| crystal | symmetry | method | result |
|---|---|---|---|
| Ba3Pd4Zn4 | #217 | r2SCAN | average Ba Bader charge 1.19 e; average Pd Bader charge -0.80 e; average Zn Bader charge -0.09 e |
| LaMgAl | Imma | r2SCAN | average La Bader charge 0.97 e; average Al Bader charge -1.87 e |
| Zr2TiIr3 | #71 | r2SCAN | average Zr Bader charge 1.72 e; average Ti Bader charge 1.59 e; average Ir Bader charge -1.68 e |
| ZrTiNi4 | F-43m | r2SCAN | average Zr Bader charge 1.49 e; average Ti Bader charge 1.33 e; average Ni Bader charge -0.70 e |
| LaNi5B2 | Immm | r2SCAN | average La Bader charge 1.42 e; average Ni Bader charge -0.12 e; average B Bader charge -0.42 e |
| Fe3NiPt4 | #51 | r2SCAN | average Fe Bader charge 0.82 e; average Ni Bader charge 0.32 e; average Pt Bader charge -0.69 e |
| Sr2Pt4AgZn3 | P-4m2 | r2SCAN | average Sr Bader charge 1.44 e; average Pt Bader charge -0.98 e; average Ag Bader charge -0.07 e; average Zn Bader charge 0.37 e |
| indium monosulfide | #58 | r2SCAN | average In Bader charge 0.97 e; average S Bader charge -0.97 e |